We ran G₀W₀@r²SCAN on Ag<sub>4</sub>Sn [P2<sub>1</sub>/m] and found that its lifetime of electrons at 2 eV by G0W0 is 18.0 fs, its inelastic mean free path of electrons at 2 eV by G0W0 is 12.0 nm, its inelastic mean free path of electrons at 5 eV by G0W0 is 3.2 nm, its lifetime of holes at 2 eV by G0W0 is 11.4 fs and its inelastic mean free path of holes at 2 eV by G0W0 is 10.0 nm.

When indium bismuthide (InBi) [P4/nmm] is calculated with G₀W₀@r²SCAN, the lifetime of electrons at 2 eV by G0W0 is 17.2 fs, the inelastic mean free path of electrons at 2 eV by G0W0 is 16.9 nm, the inelastic mean free path of electrons at 5 eV by G0W0 is 2.2 nm, the lifetime of holes at 2 eV by G0W0 is 5.7 fs and the inelastic mean free path of holes at 2 eV by G0W0 is 4.5 nm.

We ran G₀W₀@r²SCAN on ScAu<sub>3</sub> [I4/mmm] and found that its lifetime of electrons at 2 eV by G0W0 is 5.1 fs, its inelastic mean free path of electrons at 2 eV by G0W0 is 1.2 nm, its inelastic mean free path of electrons at 5 eV by G0W0 is 0.6 nm, its lifetime of holes at 2 eV by G0W0 is 9.2 fs and its inelastic mean free path of holes at 2 eV by G0W0 is 5.7 nm.

When TlTiS<sub>2</sub> [P6<sub>3</sub>/mmc] (start: r²SCAN) is calculated with G₀W₀@r²SCAN, the lifetime of electrons at 2 eV by G0W0 is 1.9 fs, the inelastic mean free path of electrons at 2 eV by G0W0 is 0.8 nm, the lifetime of holes at 2 eV by G0W0 is 9.9 fs, the inelastic mean free path of holes at 2 eV by G0W0 is 4.4 nm and the inelastic mean free path of electrons at 5 eV by G0W0 is 0.7 nm.